Li2O in Fm-3m, aluminum substitutional on lithium (AlLi), substituted fraction x = 1/32 by DFT-HSE06 (remark: doubtful: it includes the strain energy of another functional's geometry) -> substitution energy 5.74 eV
YRh6Si4 in P-6m2, iron substitutional on rhodium (FeRh) (4-fold site), substituted fraction x = 1/18 by DFT-PBEsol -> substitution energy 1.28 eV